DFT results

With r2SCAN+rVV10, we obtain for a short-circuited capacitor of tetragonal P4mm PbZr0.5Ti0.5O3(001) with TiN(001) electrodes (16 cation planes thick, ending in (Zr,Ti)O2 below and PbO above, ordered alloy, rock-salt TiN strained to fit the film, abrupt single-domain model, at the bottom electrode) (remark: this method missed its lab check; the electrode is strained by up to 5.5%; sensitive to spin; carriers spilled into the film in r2SCAN+rVV10, so barriers and fields reflect a pinned band edge, not the interface; includes any change in the interface's bonding) an effective screening length of 0.033 Å.